Calculated properties

Calculations on Sc-substituted wurtzite GaN (33.3% cation-site substitution) ((0001) film, +1% biaxial strain, one Ga32Sc16N48 SQS) with DFT-r2SCAN (remark: the same calculation in HSE06 missed its lab check) yield a calculated band-gap energy (counting any defect levels) of 2.8 eV. With PBE0-D3(BJ)/SMD//B3LYP-D4, we obtain for the process SiH(NH2)2(NHSiH3) + H2O → SiH3(NH2) + SiH(OH)(NH2)2 in the aqueous phase (1 molar in pure water, molecules treated as undissociated, explicit solvent omitted) (remark: checked against only a few measurements) a free-energy change ΔG from reactants to products at 25 °C of -37.3 kJ mol⁻¹. Calculations on gaseous PdBr (name: palladium monobromide) with PBE0-D3(BJ)//ωB97X-D3(BJ) (remark: not checked against measurements) yield a vertical EA of 2.02 eV, an adiabatic electron affinity (AEA) of 2.03 eV and a vertical detachment energy of the anion of 2.05 eV. Calculations on the reaction MoCl5 → MoCl4* + Cl* at a full inhibitor layer of trimethylamine (bound by NMe3 → C3H8N* + ½ H2; 3.3 per nm²) on clean (110) facet of Mo (in-plane cell area 1.54 nm², pressure of the gas 10 Pa) with transition-state theory on optB88-vdW//r2SCAN+rVV10 (remark: not checked against measurements; the inhibitors move aside, over an unknown barrier; with estimated vibrations) yield an Arrhenius activation energy of the reaction from the adsorbed state at 400 °C of 0.09 eV, a log10 of the rate constant from the adsorbed state in s⁻¹ at 400 °C of 12.5, a common logarithm of the rate coefficient for the reverse process (per second) at 400 °C of 11.1 and a log₁₀ of the forward reaction rate per surface site (s⁻¹) at 400 °C, back reaction ignored of 4.1.